When Ti substituting for V in VW2B2 (P4/mbm) (1 in 6) is calculated with optB88-vdW, the density of states within about 0.4 eV of the Fermi level is 0.451 states/eV per atom.
When Ca2YPt9 (C2/m) is calculated with HSEsol, the density of states within about 0.4 eV of the Fermi level is 0.493 states/eV per atom.
We ran r2SCAN+rVV10 on neutral V_Zn in CaZnIn (P31m, No. 157) (27-atom cell) and found that its density of states within about 0.4 eV of the Fermi level is 0.480 states/eV per atom.
When a neutral Ta vacancy (11-fold site) in Ta10Ge5Si (F222) (32-atom cell) is calculated with hybrid DFT (HSE06), the density of states within about 0.4 eV of the Fermi level is 0.265 states/eV per atom.
When MgPtPdAu (Pmmm, No. 47) is calculated with r2SCAN+SOC, the density of states within about 0.4 eV of the Fermi level is 0.554 states/eV per atom.
When Os_Fe in Sc3FeC3 (Cmcm, No. 63) (1 in 4) is calculated with hybrid DFT (HSE06), the density of states within about 0.4 eV of the Fermi level is 0.204 states/eV per atom, the spin polarisation near the Fermi level is 31.07 %, the net spin moment of the cell is 9.861 μB and the largest spin moment on one atom is 2.946 μB.
We ran DFT (PBEsol) on Mn_Si (site 1 of 2) in Pd2Si (P-62m, No. 189) (11.1% Mn) and found that its density of states within about 0.4 eV of the Fermi level is 0.312 states/eV per atom, its spin polarisation near the Fermi level is 11.05 %, its net spin moment of the cell is 4.449 μB and its largest spin moment on one atom is 3.884 μB.
We ran HISS on V5Se2S2 (C2/m, No. 12) and found that its density of states within about 0.4 eV of the Fermi level is 0.389 states/eV per atom.
We ran DFT (r2SCAN) on Au_Ag (site 3 of 3) in AgAl (P3m1, No. 156) (16.7% Au) and found that its density of states within about 0.4 eV of the Fermi level is 0.312 states/eV per atom.
When Hf_Zr (site 2 of 2) in ordered Zr0.8Ti0.2N (R-3m, No. 166) (25% Hf) is calculated with vdW-DF, the density of states within about 0.4 eV of the Fermi level is 0.356 states/eV per atom.
We ran DFT (PBEsol) on NbCo9Al2 (P4/mmm, No. 123) and found that its density of states within about 0.4 eV of the Fermi level is 1.313 states/eV per atom, its spin polarisation near the Fermi level is -55.32 % and its largest spin moment on one atom is 1.446 μB.
We ran TM on Hf_Sc (site 1 of 3) in YSc3Cu4 (P4/mmm, No. 123) (1 in 12) and found that its density of states within about 0.4 eV of the Fermi level is 0.818 states/eV per atom.
We ran SCAN on tetragonal BaNi2P4 and found that its density of states within about 0.4 eV of the Fermi level is 0.380 states/eV per atom.
When Sr_Y in CaYIr4 (F-43m, No. 216) (1 in 4) is calculated with r2SCAN+SOC, the density of states within about 0.4 eV of the Fermi level is 0.773 states/eV per atom.
We ran DFT-LDA on Cu4GaP10 (R3m, No. 160) and found that its density of states within about 0.4 eV of the Fermi level is 0.336 states/eV per atom.
We ran r2SCAN+rVV10 on neutral Li_i in MoTiTe4 (P-6m2, No. 187) (24-atom cell) and found that its density of states within about 0.4 eV of the Fermi level is 0.358 states/eV per atom.
When Re substituting for V in A15 V3Pd (Pm-3n) (1 in 24) is calculated with DFT (r2SCAN), the density of states within about 0.4 eV of the Fermi level is 1.245 states/eV per atom.
We ran DFT (r2SCAN) on neutral v_Zr (11-fold site) in Zr6VSb2 (P31m, No. 157) (27-atom cell) (remark: doubtful: the average over energy may be far from the value at the Fermi level itself, and can even change the other way) and found that its density of states within about 0.4 eV of the Fermi level is 0.870 states/eV per atom.
When neutral V_Te (3-fold site) in Cr4AlTe8 (F-43m, No. 216) (26-atom cell) is calculated with hybrid DFT (HSE06), the density of states within about 0.4 eV of the Fermi level is 0.204 states/eV per atom, the spin polarisation near the Fermi level is 49.45 %, the net spin moment of the cell is 24.04 μB and the largest spin moment on one atom is 3.610 μB.
When V4In2CN (P-3m1, No. 164) is calculated with DFT (PBEsol), the density of states within about 0.4 eV of the Fermi level is 0.761 states/eV per atom.
We ran DFT (PBEsol) on Sr substituting for Hf in Hf2S (P63/mmc) (1 in 16) and found that its density of states within about 0.4 eV of the Fermi level is 0.454 states/eV per atom.
When neutral Si_Cu in La2CuZnSi2 (P-6m2, No. 187) (24-atom cell) is calculated with DFT (PBEsol), the density of states within about 0.4 eV of the Fermi level is 0.578 states/eV per atom.
When Hf_Au in α-TiAu (1 in 16) is calculated with r2SCAN+SOC, the density of states within about 0.4 eV of the Fermi level is 0.668 states/eV per atom.
We ran DFT-LDA on Cu_Co in CsCl-type CoSi (Pm-3m, No. 221) (1 in 16) and found that its density of states within about 0.4 eV of the Fermi level is 0.784 states/eV per atom, its spin polarisation near the Fermi level is -3.95 %, its net spin moment of the cell is 1.332 μB and its largest spin moment on one atom is 0.168 μB.